We ran rev-vdW-DF2 on Ru(cyclo[CCHCHCHCHCH])(chd)* dissociation on Ru(0001) (forming Ru(chd)* + cyclo[CCHCHCHCHCH]*) (chd: 1,3-cyclohexadiene) (remark: this method puts whole depositions too far uphill) and found that its reaction energy relative to isolated adsorbed species, without coadsorbate interactions is 0.24 eV. When an O atom (bonded to 1 In, 1 Ga and 1 Zn; 2.98 Å from the defect) at interstitial H (charge +1; as a hydroxyl; nearest metals Ga at 2.4 Å, In at 2.6 Å, Zn at 3.2 Å, Zn at 3.4 Å and Ga at 3.8 Å) in a-InGaZnO4 at a low density of 5.24 g/cm³ is calculated with DFT-r2SCAN (remark: not checked against measurements; a learned potential made the glass; the structure isn't a minimum in HSE06; without the cell's charged background, about 0.2 eV higher per unit of positive charge; with the core hole its sign may differ), the initial-state O 1s binding energy relative to the average for oxygen in the defect-free film is 0.29 eV and the initial-state ΔBE(O 1s) vs. the same atom without the defect is 0.29 eV. We ran r2SCAN+rVV10 on (1-ethyl-1,4-cyclohexadiene)(ethylbenzene)ruthenium adsorbed on methylated amorphous SiO2 (a model of SiOCH), with 2.8 Si-CH3 and 1.4 OH per nm² (1.45 nm² cell) (remark: one patch of a glass that a learned potential made; the slab may have a lower form) and found that its closest Ru···H contact, Ru of the molecule to H of the surface is 2.83 Å and its total Bader charge of the adsorbed molecule is 0.04 e. We ran r2SCAN+rVV10 on polar o-Hf0.5Zr0.5O2 with 18.8% of the cations replaced by Sb and 4.69% of the O sites left vacant as compensation (no applied stress, random alloy modelled by one Hf13Zr13Sb6O61 SQS, single-domain, axis convention: 1 the longest axis, 3 parallel to P on the fluorite-referenced branch) (remark: not checked against measurements) and found that its elastic constant C11 is 283 GPa, its elastic constant C22 is 301 GPa, its elastic constant C33 is 310 GPa, its elastic constant C23 is 111 GPa, its elastic constant C13 is 85 GPa and its elastic constant C12 is 110 GPa. When splitting of Ni(CO)3* into co-products Ni(CO)2* and CO* on the (111) face of nickel is calculated with harmonic transition-state theory on r2SCAN+rVV10//rev-vdW-DF2 (remark: the same calculation in rev-vdW-DF2 missed its lab check on barriers; no saddle was found on the path; a reactant or product has no intact minimum), the log10 of the reverse reaction rate per site in s⁻¹ at unit coverages and 300 °C is 13.1. When an O atom (bonded to 3 In and 1 Zn; 3.53 Å from the defect) at an O vacancy (charge 0; the missing O was bonded to 3 In; nearest metals In at 1.8 Å, In at 1.8 Å, In at 2.1 Å, Ga at 3.6 Å and Zn at 3.7 Å) in amorphous In-Ga-Zn oxide (In:Ga:Zn = 3:1:2) is calculated with LAK on r2SCAN geometries (remark: such values missed their lab check; a learned potential made the glass), the ¹⁷O quadrupole coupling constant (C_Q) is -1.54 MHz. We ran HISS on oxygen interstitial (O_i) in a-In-Ga-Zn-O with In:Ga:Zn = 2:1:2 (at a site where it rests at charge 0 as a peroxide ion, with O bonded to Ga at 1.93 Å, In at 2.32 Å, In at 2.50 Å, and O bonded to Ga at 1.99 Å, Zn at 2.05 Å, Fermi level at the conduction band minimum, against ½O2) (remark: a learned potential made the glass; not checked against measurements, and a related check on crystals missed; one site in one model) and found that its energy of formation for charge state 0 is 0.76 eV. When a missing Si atom in LuSi (Cmcm) is calculated with DFT-r2SCAN (remark: not checked against measurements; a lower path may exist), the activation volume of migration along the b axis is 19.1 Å3, the Vineyard prefactor for migration along b is 14 THz and the absolute value of the imaginary vibrational frequency of the transition state for the hop along b is 1.5 THz. When the second intermediate in the aqueous cleavage of the Ge-O bond of Ge(OH)3-OSiH3 (a cluster model of SiGe's oxide) by acetic acid (3 further explicit waters, etchant at 1 mol/L, associative path; at this point: adduct) is calculated with ωB97M-V/SMD//B3LYP-D4, the Wiberg bond index of the Ge–O bond to the leaving group is 0.33, the IAO-derived charge of the germanium center is 1.73 e and the leaving-oxygen IAO charge is -0.84 e. When the reaction TiCpCl* → TiCl* + (Cp)* on Si-terminated TiSi(210) (axes b < c < a) is calculated with r2SCAN+rVV10//rev-vdW-DF2 (remark: the same calculation in rev-vdW-DF2 missed its lab check; DFT didn't follow the whole path), the forward activation barrier from the adsorbed reactant is 1.77 eV. When the gas-phase dissociation Rh(C5Me5)(CO) → Rh(C5Me5) + CO is calculated with B2GP-PLYP-D3(BJ)//ωB97X-D3(BJ) (remark: not checked against measurements; a ground state's spin is unsure), the energy required to break the bond at T = 0 K is 2.55 eV. When the gas-phase dissociative ionization e⁻ + GeMe2(OMe) → GeMe(OMe)⁺ + CH3 + 2 e⁻ is calculated with B2GP-PLYP-D3(BJ)//ωB97X-D3(BJ) (remark: not checked against measurements), the 0 K thermochemical threshold energy is 9.67 eV. We ran PBEsol ΔSCF on r2SCAN+rVV10 geometries on a C atom (bonded to 3 H and N; one of 2 alike) of intact adsorbed HNMe2 on bare RuAl(110) (coverage 1.00 per nm²) (remark: not checked against measurements) and found that its core-level C 1s binding-energy shift (relative to C bonded to 3 H and N in gaseous HNMe2, after adding the adsorbate-free surface's work function) is -0.87 eV. When B in-diffusion at Si-terminated C54 TiSi2(111) (axes a < b < c, 1.5 B atoms/nm², from its most stable site on the surface to that up to 2.15 Å deep) is calculated with RPBE + harmonic transition-state theory on rescaled rev-vdW-DF2 geometries and vibrations (remark: not checked against measurements; the clean surface is partly reconstructed), the log₁₀ rate constant (s⁻¹) at 200 °C is 3.5, the log₁₀ rate constant (s⁻¹) at 300 °C is 5.1 and the log₁₀ rate constant (s⁻¹) at 400 °C is 6.3. When Hf0.5Zr0.5O2, polar orthorhombic phase (Pca21) (biaxially strained (0%) (111) film, single Hf16Zr16O64 SQS, coherent polarization reversal by exchange of the polar and nonpolar spacer layers) is calculated with HSE06 on r2SCAN+rVV10 geometries (remark: not checked against measurements; may be too low, as this method's own top may lie elsewhere; another path to the same state is lower), the polarization switching barrier is 60.6 meV per formula unit. We ran rev-vdW-DF2 on Br in place of one Si atom 1.5 Å below the Si-terminated CoSi2(111) surface (remark: this method missed its lab check on pure metals; the thin clean slab is slightly more stable with its upper planes slid; metastable, as the impurity lies over 1 eV lower away from the site) and found that its substitutional formation energy E_f (μ_Br from gaseous HBr minus 1/2 H2, μ_Si from bulk solid Si) is 3.06 eV and its segregation energy E_seg with respect to the same type of site at a depth of 6.1 Å (negative if this site is favoured) is 0.01 eV. We ran r2SCAN-D4//PBE0-D3(BJ) on the gas-phase reaction Ti(SiH3)(OMe)3 → Ti(OMe)3 + SiH3 (remark: not checked against measurements) and found that its DH_298 (bond dissociation enthalpy) is 205.1 kJ/mol. We ran CCSD(T)//ωB97X-D3(BJ) on dissociative electron capture by gaseous BH(PH3) to give B(PH3)⁻ and atomic hydrogen (remark: not checked against measurements) and found that its 0 K thermochemical threshold energy is 3.10 eV. When an interstitial Mn atom in 2H-AlN (direction-averaged, q = +1, n_def = 1e20 cm⁻³, carrier-phonon scattering not included) is calculated with HSE06 (partly with r2SCAN force constants) + T-matrix and Boltzmann transport (remark: the same calculation in r2SCAN missed its lab check on dopants that give free carriers; the defect's scattering is probably a little low), the phonon thermal conductivity k_ph at 300 K for a Casimir length of 20 nm is 29.0 W m-1 K-1, the phonon thermal conductivity k_ph at 300 K for a Casimir length of 100 nm is 63.0 W m-1 K-1 and the phonon thermal conductivity k_ph at 300 K for a Casimir length of 1000 nm is 114 W m-1 K-1. When Ba-substituted m-phase ZrO2 (P21/c) with a Ba cation fraction of 3.12% and a compensating O-vacancy fraction of 1.56% (coherent with the (111) plane of the polar phase at +3% biaxial strain, in its own most stable orientation, one SQS supercell (Zr31BaO63)) is calculated with HSE06 on r2SCAN+rVV10 geometries (remark: not checked against measurements), the energy above the polar Pca2_1 film is -43.8 meV per formula unit. We ran DD-RSH-CAM on an interstitial Ru atom in fluorite CaF2 (remark: a lower state may be missing; a further charge may be stable; this method missed its lab check) and found that its lowest stable defect charge state is -4 e. We ran DFT-r2SCAN on Si (Fd-3m) (compression ∥ [110], all other σ_ij = 0) and found that its lateral strain ε_lat normal to the plane containing the load axis and [001] at 0.8% longitudinal compressive strain is 0.0 %, its lateral strain ε_lat normal to the plane containing the load axis and [001] at 2% longitudinal compressive strain is 0.1 %, its lateral strain ε_lat normal to the plane containing the load axis and [001] at 4% longitudinal compressive strain is 0.3 %, its lateral strain ε_lat normal to the plane containing the load axis and [001] at 6% longitudinal compressive strain is 0.5 %, its lateral strain ε_lat normal to the plane containing the load axis and [001] at 8% longitudinal compressive strain is 0.6 % and its lateral strain ε_lat normal to the plane containing the load axis and [001] at 10% longitudinal compressive strain is 0.9 %. When Si_Co-V_Co pair in CoSi (P2_13) is calculated with RPBE (remark: the same calculation in r2SCAN missed its lab check on diffusion in compounds), the effective E_f of the defect in stoichiometric material at 300 °C is 4.75 eV. We ran LAK on trigonal Bi2Pt (P31m) (r²SCAN geometry) (remark: without dispersion, so weakly bound layers or chains may lie too far apart) and found that its ρλ along the a axis at constant λ is 31.2 ×10⁻¹⁶ Ω m², its ρ₀λ product along c (constant mean free path approximation) is 25.3 ×10⁻¹⁶ Ω m² and its ratio λ/⟨σ⟩ of mean free path to direction-averaged conductivity (constant λ) is 28.9 ×10⁻¹⁶ Ω m². We ran transition-state theory on optB88-vdW//r2SCAN+rVV10 on the reaction O-H* + Hf(NMe2)4 → O-Hf(NMe2)3* + HNMe2 (Hf(NMe2)4 = tetrakis(dimethylamido)hafnium) at a full inhibitor layer of bis(dimethylamino)dimethylsilane (bound by SiMe2(NMe2)2 + 2 H* → SiC4H13N* + C2H7N; 2.0 per nm²), less one molecule per cell, on amorphous WO3 with 4.1 OH per nm² (a model of tungsten's native oxide) (1.46 nm² cell, gas at 10 Pa) (remark: not checked against measurements; from a constrained structure, not a true saddle; one patch of a glass that a learned potential made; the true top may be higher; with estimated vibrations) and found that its log10 of the rate constant from the adsorbed state in s⁻¹ at 250 °C is 0.1. We ran DFT-r2SCAN on the Σ3 (771)/(113) [1-10] asymmetric tilt grain boundary in gold, fcc phase (remark: this method missed its lab check) and found that its interfacial energy of the grain boundary is 0.177 J m⁻² and its area-normalised excess volume is 0.17 Å. We ran DFT-r2SCAN on an O atom (bonded to 2 In and 1 Ga at 1.86 to 2.21 Å) in amorphous indium gallium zinc oxide with an atomic ratio of In:Ga:Zn = 5:1:6 (undefected host, quenched structure no. 3) (remark: such values missed their lab check; a learned potential made the glass) and found that its ¹⁷O quadrupole coupling constant (C_Q) is 2.79 MHz and its η (EFG) is 0.36. When the dissociative attachment process e + SiCl2(OSiH3) → Cl⁻ + SiCl(OSiH3) in the gas phase is calculated with B2GP-PLYP-D3(BJ)//ωB97X-D3(BJ) (remark: not checked against measurements), the 0 K thermochemical threshold energy is -0.74 eV. When a free-standing 0.76 nm thick (111) film of RuSi (Pm-3m) (9 atomic layers, both faces Si-terminated, 300 K, current along [1-21]) is calculated with PBEsol + non-self-consistent spin-orbit coupling on rescaled r2SCAN geometries (remark: not checked against measurements), the G_ball/W is 6.58 G₀/nm, the specific ballistic conductance G_b/A is 0.674 ×10¹⁵ S/m², the per-area ballistic conductance ratio (G/A)/(G/A)_bulk is 1.55 and the (σ/τ)/(σ/τ)_bulk at equal constant τ is 0.854. We ran HISS on interstitial O in amorphous In-Zn oxide (In:Zn = 2:1) (at a site where it rests at charge 0 as a peroxide ion, with O bonded to In at 2.17 Å, In at 2.18 Å, and O bonded to In at 2.14 Å, In at 2.26 Å) (remark: a learned potential made the glass; not checked against measurements, and a related check on crystals missed; a single hole may be bound too weakly; one site in one model) and found that its charge-state transition level (0/-1) under the CBM is 0.50 eV, its charge-state transition level (-1/-2) under the CBM is 1.61 eV, its charge-state transition level (0/-1) referenced to the VBM is 2.36 eV and its charge-state transition level (-1/-2) referenced to the VBM is 1.25 eV. When the product complex of the gas-phase ligand exchange Ir(acac)(cod) + AlH3 → IrH(cod) + AlH2(acac) (singlet; acac: acetylacetonate, cod: 1,5-cyclooctadiene) is calculated with ωB97X-D3(BJ), the aluminum–oxygen distance for the bond that the reaction forms is 1.86 Å and the Mayer bond order of the Al–O bond formed in the reaction is 1.38. When loss of one Cl atom from adsorbed Al(C2H5)3Cl to the surface, forming Al(C2H5)3* and Cl*, on Al-terminated Al3Ta(110) is calculated with RPBE//rev-vdW-DF2 (remark: this method puts whole depositions too far uphill), the reaction energy relative to isolated adsorbed species, without coadsorbate interactions is 0.09 eV.